LAK run on Rb2AgCrI6 (P-3m1), spins ferromagnetic finished: net spin moment = 0.3 μB per atom
SevenNet-0 (machine-learned potential) run on Pt2CuAl (Pmmm) finished: average volume per atom = 14 Å³ per atom